Q: What does r2SCAN give for O4 Sn1 Zr1 (Cmmm, no. 65)?
A: The lattice constant a is 6.799 Å, the lattice constant b is 6.866 Å, the lattice constant c is 3.218 Å, the density is 6.056 g/cm³, the mean distance to the nearest neighbour is 2.074 Å and the mean distance from Zr to its 6 nearest neighbours is 2.098 Å.

Q: What does mBEEF give for Nb1 Pt2 Ta1 (C2/m, no. 12)?
A: The density of states within about 0.4 eV of the Fermi level is 0.759 states/eV per atom.